Computed values

## SF6 on clean Cu(100), associative (non-dissociative) adsorption at 0.99 nm⁻²
r²SCAN+rVV10 results
remark: this method missed its lab check; at best metastable, as a reacted form is lower in r2SCAN+rVV10
adsorption energy E_ads (negative = exothermic): -0.27 eV

## CH3CH2OH on acac-precovered Ru(0001) (2.5 acac/nm²), 1.59 nm² cell, acac: acetylacetonate
optB88-vdW//rev-vdW-DF2 results
remark: the same calculation in rev-vdW-DF2 missed its lab check on clean surfaces
E_ads (negative if bound): -1.04 eV

## GaEt3 adsorbed on chlorinated rutile TiO2(110), with 2.6 terminal Cl and 2.6 bridging Cl per nm², associative (non-dissociative) adsorption at 0.87 nm⁻²
ωB97M-V//r²SCAN+rVV10 results
remark: not checked against measurements; depends on the slab's thickness; at best metastable, as a reacted form is lower in r2SCAN+rVV10
adsorption energy E_ads (negative = exothermic): -1.25 eV

## Cl2 adsorbed on hydroxylated wurtzite ZnO(0001) with 5.6 bridging OH per nm², associative (non-dissociative) adsorption at 0.92 nm⁻²
RPBE-D3//r²SCAN+rVV10 results
remark: not checked against measurements; partly dissociated, with a bond stretched by over 18%; the slab has an unscreened polarization field; at best metastable, as a reacted form is lower in r2SCAN+rVV10; a bond of the surface opens
adsorption energy E_ads (negative = exothermic): -0.96 eV

## N2 adsorbed on bare Ta(110), coverage 0.81 per nm², intact
rev-vdW-DF2 results
remark: the same calculation in r2SCAN+rVV10 missed its lab check
adsorption energy E_ads (negative = exothermic): -3.08 eV

## Rh(Me-amd)(CO)2 adsorbed on Rh(111) precovered with 10.2 H per nm², 1.57 nm² cell, Me-amd: N,N'-dimethylacetamidinate
rev-vdW-DF2 results
remark: this method missed its lab check on clean surfaces; a ligand is bound by another atom than usual
E_ads (negative if bound): -3.26 eV
weakening of adsorption relative to the clean surface (positive if weaker): 0.30 eV

## HCN adsorbed on Al-terminated NiAl(100)
RPBE//rev-vdW-DF2 results
remark: the same calculation in rev-vdW-DF2 missed its lab check
E_ads (negative if bound): -1.72 eV
formation energy relative to CH4(g), NH3(g) and H2(g): 1.48 eV

## atomic I on IrSi(011) (axes b < a < c, Si-terminated) already carrying 8.9 I per square nanometre, simulation cell of 1.57 nm² in the surface plane
rev-vdW-DF2 results
remark: this method missed its lab check on clean surfaces; the layer rearranges into a higher form than its reference, and a lower one may exist
E_ads (negative if bound): -1.07 eV
weakening of adsorption relative to the clean surface (positive if weaker): 1.48 eV

## SiH2I2 adsorbed on the CH3O-precovered Si-terminated NbSi2(10-12) surface (7.8 CH3O/nm²), simulation cell of 1.53 nm² in the surface plane
RPBE//rev-vdW-DF2 results
remark: the same calculation in rev-vdW-DF2 missed its lab check on clean surfaces; the surface itself rearranges; it may split as it lands
E_ads (negative if bound): 0.19 eV

## CH3* on Si-terminated C54-TiSi2(111) precovered by I* at 5.9 nm⁻², simulation cell of 1.36 nm² in the surface plane
r²SCAN+rVV10//rev-vdW-DF2 results
remark: the same calculation in rev-vdW-DF2 missed its lab check on clean surfaces; the layer has a lower arrangement that the search missed
E_ads (negative if bound): -1.86 eV
weakening of adsorption relative to the clean surface (positive if weaker): 0.23 eV

## GaEt3 adsorbed on bare GaAs(110), associative (non-dissociative) adsorption at 0.74 nm⁻²
RPBE-D3//r²SCAN+rVV10 results
remark: the same calculation in r2SCAN+rVV10 missed its lab check; at best metastable, as a reacted form is lower in r2SCAN+rVV10
adsorption energy E_ads (negative = exothermic): -0.99 eV

## CO* on Al/Ir-terminated IrAl(110) precovered with 4.9 I*/nm², simulation cell of 1.02 nm² in the surface plane
RPBE//rev-vdW-DF2 results
remark: the same calculation in rev-vdW-DF2 missed its lab check on clean surfaces
E_ads (negative if bound): -1.43 eV
weakening of adsorption relative to the clean surface (positive if weaker): 0.42 eV

## O2 on fluorinated hexagonal La2O3(0001) exposing 15.0 F per 100 Å², associative (non-dissociative) adsorption at 0.83 nm⁻²
ωB97M-V//r²SCAN+rVV10 results
remark: not checked against measurements; one of several forms of this termination; the surface is metastable, as it has a lower form
adsorption energy E_ads (negative = exothermic): -0.17 eV

## CH3 adsorbed on Co/Si-terminated CoSi(100) precovered with 3.2 Me-amd per nm², 1.56 nm² cell, Me-amd: N,N'-dimethylacetamidinate
optB88-vdW//rev-vdW-DF2 results
remark: the same calculation in rev-vdW-DF2 missed its lab check on clean surfaces; the layer has a lower arrangement that the search missed
E_ads (negative if bound): -2.03 eV

## RhCl3/RhSi(011) (MnP-type, b < a < c setting, Si-terminated) with 12.6 Si/nm² preadsorbed, simulation cell of 1.58 nm² in the surface plane
rev-vdW-DF2 results
remark: this method missed its lab check on clean surfaces; the surface itself rearranges; the layer rearranges into a higher form than its reference, and a lower one may exist; it may split as it lands; the search may have missed a lower arrangement of the layer
E_ads (negative if bound): -6.04 eV

## H2O* on Al/Rh-terminated RhAl(110) precovered with 6.9 Al(CH3)/nm², simulation cell of 1.01 nm² in the surface plane
rev-vdW-DF2 results
remark: this method missed its lab check on clean surfaces
E_ads (negative if bound): -0.15 eV

## N adatom on clean InAs(110), 0.64/nm² coverage
rev-vdW-DF2//r²SCAN+rVV10 results
remark: the same calculation in r2SCAN+rVV10 missed its lab check; a bond of the surface opens
adsorption energy E_ads (negative = exothermic): -3.16 eV
adsorption energy using one-half the total energy of free N2 as the zero: 2.00 eV

## C2H4 on a Si0.5Ge0.5(100) slab with Si-bound OH and Ge-bound H on each dimer, on alternating sides of the row, associative (non-dissociative) adsorption at 0.82 nm⁻²
HSE06-D3//r²SCAN+rVV10 results
remark: not checked against measurements; one random arrangement of the alloy; at best metastable, as a reacted form is lower in r2SCAN+rVV10
adsorption energy E_ads (negative = exothermic): -0.37 eV

## CH4 adsorbed on fluorinated bixbyite In2O3(111) with 10.1 F per nm², associative (non-dissociative) adsorption at 0.56 nm⁻²
rev-vdW-DF2//r²SCAN+rVV10 results
remark: not checked against measurements; one of several forms of this termination
adsorption energy E_ads (negative = exothermic): -0.20 eV

## adsorbed CH3C(CH2)CH3 on the aluminum-terminated (001) surface of θ-phase CuAl2 precovered by 8.2 nitrogen atoms per square nanometer, simulation cell of 1.46 nm² in the surface plane
rev-vdW-DF2 results
remark: this method missed its lab check on clean surfaces; the surface itself rearranges; the layer rearranges into a higher form than its reference, and a lower one may exist; the layer has a lower arrangement that the search missed; the search may have missed a lower arrangement of the layer; may include a further rebuilding of the surface
E_ads (negative if bound): -1.38 eV
weakening of adsorption relative to the clean surface (positive if weaker): -0.41 eV

## Ti(NMe2)4 adsorbed on bare Cu2O(111), associative (non-dissociative) adsorption at 0.81 nm⁻²
ωB97M-V//r²SCAN+rVV10 results
remark: not checked against measurements; partly dissociated, with a bond stretched by over 18%
adsorption energy E_ads (negative = exothermic): -3.60 eV

## SiI3N(CH3)2* on Si/Ti-terminated Ti5Si3(0001)
RPBE//rev-vdW-DF2 results
remark: the same calculation in rev-vdW-DF2 missed its lab check; the program warned about an electronic state
E_ads (negative if bound): -0.22 eV
ΔE_form against gas-phase CH4, NH3, SiH4, HI and H2: 0.00 eV

## Ru(C6H6)(chd) adsorbed on Al-terminated RuAl(100) precovered with 14.9 Al per nm², 1.61 nm² cell, chd: 1,3-cyclohexadiene
RPBE//rev-vdW-DF2 results
remark: the same calculation in rev-vdW-DF2 missed its lab check on clean surfaces; the layer is metastable
E_ads (negative if bound): 0.33 eV
weakening of adsorption relative to the clean surface (positive if weaker): 0.12 eV

## adsorbed HI on the Mo–Si-terminated t-MoSi2(110) surface (t = tetragonal)
rev-vdW-DF2 results
remark: this method missed its lab check
E_ads (negative if bound): -0.81 eV